Calculated properties

Calculations on Feᵢ migration in quartz-type germanium oxide (path: the lowest for long-range travel along one line, charge +3) with PBEsol (remark: not checked against measurements) yield a diffusion barrier of 0.40 eV and a migration volume (positive if pressure raises the barrier) of 3.5 Å³.
Calculations on Mg diffusing by the vacancy mechanism in cubic ZrN (zirconium(III) nitride) (Fm3̄m) (substitutional on the Zr site, paired with V_Zr) with RPBE on r2SCAN geometries (remark: not checked against measurements; activation energies built on it missed their lab check) yield an activation energy for migration in three dimensions of 3.85 eV and a peak energy of the highest impurity–vacancy exchange step, measured from the most strongly bound impurity–vacancy pair of 2.11 eV.
With PBEsol on r2SCAN geometries, we obtain for La diffusing by the vacancy mechanism in hexagonal TaSi₂ (tantalum disilicide) (P6₂22) (substitutional on the Si site, paired with V_Si) (remark: not checked against measurements; activation energies built on it missed their lab check) a migration barrier Em (∥ [001]) of 2.93 eV, an upper bound on the migration barrier for three-dimensional diffusion of 3.41 eV and a peak energy of the highest impurity–vacancy exchange step, measured from the most strongly bound impurity–vacancy pair of 2.87 eV.
With PBEsol, we obtain for diffusion of the pair of substitutional Ru and a vacancy on Al sites along the coincidence interface of Al3Sc(111) with O-terminated α-quartz SiO2(0001) (surface cell ratio 3:4, misorientation 30°, ε1 = 1.7% and ε2 = 1.7% in SiO₂) (remark: the same calculation in r2SCAN missed its lab check; an idealized interface; a lower structure may exist) a [101̄] migration barrier of 1.96 eV, a [1̄21̄] migration barrier of 1.96 eV, a migration barrier along the easiest direction, referenced to bulk of -0.05 eV and a migration barrier in the easiest direction minus the bulk's, plus the segregation energy of -2.07 eV.